Relaxed structures from a DFT study of Al on Si's site at the perfect screw dislocation in Si (Fd-3m)

They can include metastable forms and reference structures, such as a clean host or a free molecule. Learned potentials proposed many of the starting structures, and made any amorphous part.

The defect in the dipole's cell (AlSi575, charge -1), relaxed in r2SCAN:
576
Lattice="20.3435 -18.8596 1.9249 19.8426 18.8596 -1.9245 0 0 15.3992" pbc="T T T"
Si 28.889 9.813 -0.956
Si 13.285 8.966 -0.688
Si 26.656 9.072 -0.733
Si 13.278 6.611 -0.624
Si 15.504 9.772 -0.551
Si 24.412 13.007 -0.573
Si 17.763 5.876 -0.459
Si 24.438 5.926 -0.53
Si 19.973 9.039 -0.491
Si 22.195 9.844 -0.534
Si 15.504 12.13 -0.518
Si 22.189 12.202 -0.483
Si 19.981 6.683 -0.449
Si 17.722 12.933 -0.443
Si 17.791 3.522 -0.319
Si 17.702 15.287 -0.312
Si 19.913 16.103 -0.29
Si 13.57 -0.453 0.049
Si 15.734 0.366 -0.028
Si 39.062 0.386 0.01
Si 19.852 18.454 -0.044
Si 5.596 0.442 0.081
Si 28.788 0.538 0.286
Si 24.655 -3.492 0.397
Si 13.505 -2.812 0.359
Si 5.484 2.787 0.358
Si 34.525 3.471 0.389
Si 26.872 -2.685 0.54
Si 32.308 2.648 0.511
Si 11.32 -3.703 0.643
Si 7.716 3.511 0.608
Si 11.308 -6.022 0.718
Si 7.708 5.886 0.703
Si 29.144 -6.67 0.84
Si 30.016 6.669 0.846
Si 30.022 9.029 0.92
Si 9.056 -6.687 1.043
Si 9.927 9.018 0.972
Si 9.924 6.654 1.051
Si 31.359 -5.901 1.186
Si 27.751 3.685 1.246
Si 27.764 6.004 1.171
Si 12.162 9.762 1.192
Si 25.545 9.847 1.24
Si 31.353 -3.526 1.282
Si 14.408 5.846 1.347
Si 25.546 12.211 1.301
Si 6.763 -2.665 1.379
Si 12.203 2.679 1.35
Si 16.631 6.645 1.44
Si 23.323 6.706 1.406
Si 16.626 9.002 1.391
Si 23.318 9.064 1.374
Si 18.846 9.806 1.433
Si 14.381 12.913 1.395
Si 4.545 -3.489 1.501
Si 33.584 -2.802 1.531
Si 25.566 2.794 1.53
Si 14.424 3.488 1.493
Si 21.104 5.902 1.483
Si 18.838 12.161 1.477
Si 21.056 12.966 1.466
Si 10.285 -0.55 1.603
Si 18.915 2.735 1.639
Si 21.126 3.546 1.616
Si 21.029 15.32 1.606
Si 33.475 -0.457 1.809
Si 25.499 0.435 1.84
Si 23.334 -0.383 1.918
Si 2.202 0.406 1.913
Si 12.404 0.354 1.883
Si 18.988 0.384 1.904
Si 35.7 0.361 1.909
Si 16.78 -0.431 1.955
Si 6.675 -0.339 2.028
Si 19.16 -16.122 2.178
Si 21.378 -15.317 2.216
Si 21.277 -3.548 2.21
Si 16.832 -2.783 2.186
Si 21.345 -12.971 2.325
Si 21.302 -5.903 2.344
Si 14.62 -3.591 2.29
Si 23.487 -2.725 2.255
Si 35.658 2.705 2.263
Si 4.361 3.576 2.286
Si 16.887 -12.215 2.366
Si 23.558 -12.141 2.406
Si 16.862 -9.853 2.444
Si 23.593 -9.778 2.441
Si 19.063 -9.044 2.424
Si 19.076 -6.701 2.357
Si 14.634 -5.946 2.42
Si 14.664 -13.024 2.463
Si 25.793 -6.626 2.514
Si 10.155 -2.774 2.51
Si 12.414 -9.092 2.621
Si 25.805 -8.984 2.593
Si 12.418 -6.743 2.63
Si 28.043 -3.493 2.585
Si 31.153 3.48 2.556
Si 28.029 -5.862 2.704
Si 8.812 2.869 2.655
Si 31.153 5.846 2.695
Si 28.803 0.561 2.809
Si 8.71 0.562 2.931
Si 28.891 9.827 2.9
Si 7.935 -5.868 3.035
Si 11.058 5.851 3.044
Si 32.509 -6.747 3.11
Si 28.906 2.866 3.085
Si 26.662 9.072 3.145
Si 7.947 -3.499 3.154
Si 30.25 -2.77 3.229
Si 11.06 3.484 3.183
Si 13.283 6.637 3.231
Si 26.662 6.715 3.158
Si 13.278 8.999 3.168
Si 24.438 5.931 3.329
Si 15.505 9.781 3.3
Si 22.191 9.836 3.313
Si 15.498 12.138 3.332
Si 24.41 12.994 3.265
Si 34.713 -3.59 3.449
Si 17.756 5.869 3.388
Si 19.976 6.676 3.397
Si 19.97 9.032 3.355
Si 22.187 12.194 3.364
Si 17.717 12.941 3.409
Si 3.397 -2.724 3.485
Si 15.563 2.699 3.475
Si 17.78 3.512 3.526
Si 24.455 3.577 3.455
Si 17.694 15.297 3.542
Si 36.925 -2.785 3.553
Si 22.244 2.767 3.563
Si 19.905 16.108 3.565
Si 26.768 -0.341 3.711
Si 3.244 -0.386 3.826
Si 36.876 -0.431 3.783
Si 15.605 0.357 3.829
Si 22.29 0.417 3.831
Si 39.083 0.386 3.834
Si 19.832 18.458 3.83
Si 13.38 -0.459 3.931
Si 20.101 -0.403 3.859
Si 5.407 0.436 3.9
Si 32.499 0.357 3.857
Si 22.499 -16.108 4.108
Si 18.033 -15.342 4.137
Si 17.945 -3.557 4.134
Si 20.162 -2.754 4.104
Si 30.381 -0.547 4.137
Si 24.635 -3.489 4.242
Si 13.49 -2.804 4.208
Si 5.472 2.796 4.21
Si 18.01 -12.984 4.272
Si 24.683 -12.928 4.33
Si 20.23 -12.174 4.257
Si 20.206 -9.812 4.316
Si 22.439 -9.021 4.342
Si 15.755 -6.727 4.335
Si 22.435 -6.662 4.296
Si 17.969 -5.906 4.261
Si 34.521 3.489 4.25
Si 13.539 -12.242 4.434
Si 15.736 -9.086 4.372
Si 24.658 -5.852 4.393
Si 26.854 -2.667 4.361
Si 32.299 2.681 4.39
Si 26.909 -12.149 4.508
Si 13.524 -9.888 4.51
Si 26.927 -9.793 4.527
Si 11.258 -3.527 4.458
Si 7.657 3.685 4.496
Si 11.266 -5.902 4.554
Si 7.669 6.005 4.57
Si 29.149 -6.684 4.695
Si 30.018 6.651 4.688
Si 29.151 -9.043 4.774
Si 9.937 9.026 4.827
Si 30.011 9.015 4.768
Si 9.05 -6.669 4.902
Si 9.922 6.667 4.897
Si 31.401 -6.02 5.021
Si 27.803 5.883 5.035
Si 31.414 -3.701 5.096
Si 27.81 3.509 5.132
Si 12.163 9.778 5.072
Si 25.528 9.87 5.088
Si 6.773 -2.697 5.199
Si 12.213 2.65 5.228
Si 14.409 5.834 5.194
Si 16.628 9 5.238
Si 23.311 9.066 5.224
Si 25.531 12.224 5.155
Si 4.553 -3.509 5.339
Si 14.432 3.472 5.346
Si 21.096 5.907 5.332
Si 16.631 6.641 5.29
Si 23.314 6.709 5.257
Si 18.85 9.805 5.28
Si 18.843 12.162 5.322
Si 14.383 12.915 5.254
Si 21.064 12.971 5.313
Si 33.598 -2.811 5.38
Si 25.579 2.785 5.381
Si 8.691 0.532 5.452
Si 18.906 2.737 5.485
Si 21.117 3.552 5.463
Si 21.04 15.327 5.45
Si 33.665 -0.452 5.69
Si 6.573 -0.373 5.732
Si 18.967 0.386 5.731
Si 25.688 0.441 5.658
Si 16.775 -0.427 5.761
Si 23.462 -0.375 5.759
Si 2.197 0.414 5.806
Si 35.83 0.363 5.768
Si 12.301 0.324 5.877
Si 19.167 -16.123 6.023
Si 21.379 -15.314 6.047
Si 16.82 -2.775 6.031
Si 14.612 -3.593 6.136
Si 21.287 -3.532 6.063
Si 23.503 -2.717 6.114
Si 35.678 2.704 6.106
Si 4.357 3.576 6.141
Si 21.35 -12.955 6.174
Si 16.886 -12.21 6.223
Si 19.104 -9.053 6.241
Si 19.089 -6.694 6.191
Si 21.311 -5.889 6.199
Si 14.663 -13.013 6.323
Si 23.571 -12.153 6.255
Si 16.877 -9.852 6.275
Si 23.561 -9.795 6.285
Si 14.63 -5.948 6.261
Si 12.396 -9.09 6.449
Si 25.791 -9.017 6.421
Si 12.406 -6.732 6.433
Si 25.785 -6.654 6.357
Si 28.008 -3.501 6.406
Si 8.822 2.755 6.362
Si 31.124 3.481 6.435
Si 28.009 -5.868 6.546
Si 10.163 -2.883 6.504
Si 31.136 5.851 6.553
Si 30.36 -0.579 6.659
Si 28.881 9.814 6.744
Si 10.267 -0.578 6.781
Si 7.917 -5.863 6.894
Si 30.256 -2.885 6.934
Si 11.043 5.846 6.887
Si 32.504 -6.726 7.008
Si 7.916 -3.498 7.034
Si 11.03 3.479 7.005
Si 26.651 6.723 6.96
Si 13.29 8.966 7.011
Si 26.65 9.072 6.967
Si 28.916 2.756 7.078
Si 13.28 6.611 7.075
Si 15.508 9.773 7.148
Si 24.412 13.008 7.126
Si 17.763 5.877 7.24
Si 24.437 5.925 7.169
Si 19.973 9.04 7.208
Si 22.195 9.844 7.166
Si 15.505 12.13 7.181
Si 22.189 12.203 7.217
Si 34.71 -3.591 7.305
Si 3.416 -2.724 7.323
Si 15.578 2.713 7.334
Si 24.449 3.57 7.299
Si 19.981 6.683 7.251
Si 17.723 12.933 7.256
Si 36.92 -2.782 7.414
Si 22.237 2.766 7.403
Si 17.79 3.524 7.381
Si 17.702 15.288 7.387
Si 19.913 16.104 7.409
Si 32.395 0.323 7.562
Si 22.286 0.413 7.634
Si 13.568 -0.45 7.749
Si 3.374 -0.382 7.676
Si 20.08 -0.404 7.685
Si 26.664 -0.373 7.706
Si 36.874 -0.433 7.682
Si 15.731 0.374 7.672
Si 39.063 0.387 7.709
Si 19.852 18.455 7.655
Si 5.596 0.442 7.78
Si 22.488 -16.091 7.962
Si 18.044 -15.336 7.983
Si 17.94 -3.563 7.973
Si 20.153 -2.754 7.95
Si 28.783 0.532 7.986
Si 18.015 -12.982 8.123
Si 20.234 -12.178 8.111
Si 22.434 -6.664 8.149
Si 17.966 -5.92 8.106
Si 24.643 -3.506 8.096
Si 13.502 -2.81 8.06
Si 5.486 2.787 8.058
Si 34.527 3.472 8.089
Si 24.686 -12.927 8.195
Si 20.22 -9.821 8.156
Si 15.751 -9.084 8.216
Si 22.444 -9.022 8.199
Si 15.746 -6.725 8.184
Si 24.658 -5.865 8.242
Si 26.864 -2.697 8.239
Si 32.308 2.648 8.21
Si 13.526 -12.23 8.287
Si 13.521 -9.865 8.349
Si 11.317 -3.701 8.343
Si 7.718 3.51 8.307
Si 26.903 -12.128 8.405
Si 26.907 -9.777 8.397
Si 11.304 -6.02 8.418
Si 7.71 5.885 8.403
Si 29.144 -6.67 8.539
Si 30.014 6.669 8.546
Si 29.144 -9.035 8.618
Si 30.013 9.028 8.617
Si 9.053 -6.687 8.743
Si 9.926 6.653 8.75
Si 9.933 9.017 8.668
Si 31.359 -5.901 8.886
Si 27.75 3.683 8.946
Si 27.763 6.002 8.871
Si 12.166 9.761 8.89
Si 25.544 9.848 8.941
Si 31.352 -3.527 8.982
Si 14.409 5.847 9.048
Si 25.544 12.213 9.002
Si 6.763 -2.664 9.079
Si 12.203 2.68 9.051
Si 16.632 6.646 9.14
Si 23.323 6.707 9.106
Si 16.627 9.002 9.091
Si 23.317 9.064 9.074
Si 18.847 9.806 9.133
Si 14.381 12.912 9.093
Si 4.545 -3.488 9.201
Si 33.583 -2.803 9.231
Si 25.565 2.793 9.229
Si 14.423 3.49 9.195
Si 21.104 5.903 9.183
Si 18.839 12.162 9.176
Si 21.057 12.968 9.166
Si 10.284 -0.549 9.303
Si 18.915 2.736 9.339
Si 21.126 3.547 9.316
Si 21.029 15.321 9.306
Si 33.475 -0.458 9.509
Si 25.498 0.434 9.54
Si 23.334 -0.383 9.617
Si 2.202 0.408 9.601
Si 12.403 0.356 9.583
Si 18.988 0.386 9.604
Si 35.699 0.36 9.609
Si 16.778 -0.424 9.651
Si 6.675 -0.339 9.728
Si 19.159 -16.12 9.88
Si 21.371 -15.304 9.903
Si 21.276 -3.542 9.909
Si 16.827 -2.774 9.881
Si 21.344 -12.948 10.037
Si 19.085 -6.701 10.039
Si 14.618 -3.588 9.989
Si 23.487 -2.725 9.956
Si 35.658 2.704 9.964
Si 4.36 3.577 9.983
Si 16.884 -12.219 10.074
Si 23.564 -12.146 10.11
Si 16.874 -9.859 10.125
Si 23.562 -9.787 10.147
Si 19.101 -9.061 10.072
Si 14.631 -5.944 10.12
Si 21.305 -5.897 10.051
Si 14.66 -13.024 10.163
Si 25.789 -6.628 10.215
Si 10.154 -2.773 10.211
Si 12.402 -9.091 10.317
Si 25.785 -8.985 10.279
Si 12.415 -6.742 10.328
Si 28.039 -3.496 10.284
Si 31.153 3.48 10.255
Si 28.026 -5.864 10.403
Si 8.812 2.869 10.355
Si 31.153 5.845 10.394
Si 28.802 0.559 10.508
Si 8.709 0.563 10.631
Si 28.891 9.827 10.6
Si 7.934 -5.867 10.736
Si 11.058 5.851 10.744
Si 32.51 -6.748 10.809
Si 28.906 2.865 10.784
Si 26.662 9.072 10.845
Si 7.946 -3.498 10.854
Si 30.247 -2.773 10.928
Si 11.06 3.485 10.883
Si 13.283 6.637 10.932
Si 26.662 6.715 10.857
Si 13.279 8.999 10.868
Si 24.439 5.931 11.028
Si 15.505 9.781 11
Si 22.191 9.837 11.014
Si 15.498 12.137 11.031
Si 24.409 12.997 10.966
Si 34.713 -3.592 11.148
Si 17.756 5.869 11.088
Si 19.976 6.676 11.097
Si 19.97 9.033 11.056
Si 22.187 12.195 11.064
Si 17.717 12.941 11.109
Si 3.395 -2.719 11.184
Si 15.563 2.699 11.176
Si 17.78 3.513 11.226
Si 24.455 3.577 11.154
Si 17.694 15.297 11.241
Si 36.925 -2.787 11.252
Si 22.245 2.767 11.262
Si 19.905 16.108 11.264
Si 26.768 -0.342 11.411
Si 3.241 -0.38 11.521
Si 36.875 -0.434 11.482
Si 15.605 0.357 11.53
Si 22.29 0.417 11.531
Si 39.081 0.384 11.533
Si 19.832 18.458 11.53
Si 13.38 -0.459 11.631
Si 20.101 -0.403 11.558
Si 5.406 0.438 11.599
Si 32.498 0.355 11.557
Si 22.499 -16.107 11.794
Si 18.033 -15.343 11.839
Si 17.944 -3.557 11.816
Si 20.162 -2.755 11.805
Si 30.379 -0.549 11.836
Si 24.635 -3.489 11.943
Si 13.49 -2.803 11.908
Si 5.47 2.797 11.91
Si 18.009 -12.985 11.979
Si 24.684 -12.927 12.04
Si 20.23 -12.175 11.975
Si 20.206 -9.812 12
Si 15.755 -6.728 12.03
Si 22.435 -6.661 12.002
Si 17.968 -5.904 11.95
Si 34.52 3.488 11.951
Si 13.539 -12.243 12.135
Si 15.737 -9.088 12.06
Si 22.438 -9.021 12.06
Si 24.658 -5.852 12.096
Si 26.854 -2.667 12.061
Si 32.299 2.68 12.089
Si 26.909 -12.149 12.205
Si 13.524 -9.889 12.192
Si 26.926 -9.793 12.213
Si 11.258 -3.527 12.157
Si 7.656 3.687 12.194
Si 11.266 -5.902 12.254
Si 7.668 6.007 12.27
Si 29.148 -6.685 12.393
Si 30.02 6.651 12.387
Si 29.15 -9.043 12.461
Si 9.932 9.027 12.523
Si 30.019 9.014 12.464
Si 9.05 -6.668 12.601
Si 9.921 6.668 12.595
Si 31.4 -6.023 12.719
Si 27.805 5.884 12.734
Si 31.411 -3.704 12.794
Si 27.812 3.509 12.831
Si 12.16 9.778 12.77
Si 25.53 9.871 12.788
Si 6.772 -2.696 12.899
Si 12.213 2.65 12.928
Si 14.408 5.833 12.895
Si 16.627 9 12.939
Si 23.312 9.066 12.925
Si 25.531 12.224 12.855
Si 4.552 -3.505 13.038
Si 14.432 3.471 13.047
Si 21.096 5.906 13.032
Si 16.631 6.641 12.99
Si 23.314 6.709 12.957
Si 18.849 9.805 12.981
Si 18.843 12.162 13.022
Si 14.382 12.913 12.954
Si 21.063 12.971 13.013
Si 33.595 -2.817 13.078
Si 25.58 2.787 13.08
Si 8.69 0.533 13.152
Si 18.906 2.736 13.185
Si 21.117 3.551 13.163
Si 21.04 15.327 13.15
Si 33.66 -0.461 13.389
Si 6.571 -0.372 13.432
Si 18.968 0.384 13.431
Si 25.689 0.443 13.357
Si 16.777 -0.435 13.459
Si 23.463 -0.374 13.459
Si 2.197 0.414 13.507
Si 35.823 0.351 13.466
Si 12.301 0.324 13.577
Si 19.166 -16.127 13.726
Si 21.385 -15.33 13.734
Si 16.826 -2.785 13.727
Si 14.615 -3.596 13.834
Si 21.289 -3.537 13.764
Si 23.504 -2.715 13.815
Si 35.668 2.687 13.806
Si 4.355 3.577 13.84
Si 21.353 -12.984 13.88
Si 16.89 -12.206 13.93
Si 19.073 -9.026 13.89
Si 19.08 -6.687 13.871
Si 21.309 -5.893 13.907
Si 14.669 -13.012 14.023
Si 23.565 -12.148 13.96
Si 16.872 -9.844 13.956
Si 23.585 -9.787 13.996
Si 14.633 -5.951 13.96
Si 12.406 -9.092 14.144
Si 25.806 -9.018 14.108
Si 12.409 -6.733 14.131
Si 25.787 -6.653 14.059
Si 28.009 -3.5 14.106
Si 8.82 2.756 14.061
Si 31.126 3.483 14.134
Si 28.01 -5.867 14.244
Si 10.164 -2.883 14.204
Si 31.14 5.853 14.253
Si 30.36 -0.579 14.358
Si 10.266 -0.577 14.48
Si 7.918 -5.863 14.594
Si 30.257 -2.885 14.634
Si 11.041 5.847 14.586
Si 32.503 -6.727 14.707
Si 7.916 -3.498 14.733
Si 11.028 3.479 14.705
Si 26.653 6.724 14.659
Si 28.919 2.76 14.777
Si 34.709 -3.593 15.004
Si 3.415 -2.722 15.025
Si 15.58 2.707 15.034
Si 24.45 3.571 14.999
Si 36.919 -2.784 15.114
Si 22.238 2.765 15.103
Si 32.394 0.322 15.261
Si 22.287 0.412 15.334
Si 3.372 -0.379 15.38
Si 20.081 -0.406 15.384
Si 26.67 -0.364 15.405
Si 36.873 -0.435 15.382
Si 20.154 -2.757 15.65
Si 22.487 -16.093 15.662
Si 18.027 -15.352 15.683
Si 17.942 -3.572 15.673
Si 18.018 -13.008 15.821
Si 20.232 -12.239 15.802
Si 17.972 -5.928 15.806
Si 24.685 -12.926 15.895
Al 20.227 -9.824 15.855
Si 15.76 -9.085 15.914
Si 22.503 -8.999 15.909
Si 15.749 -6.727 15.883
Si 22.461 -6.658 15.85
Si 24.668 -5.843 15.942
Si 13.529 -12.229 15.987
Si 13.53 -9.864 16.047
Si 26.902 -12.127 16.105
Si 26.91 -9.775 16.096
Si 29.145 -9.034 16.317
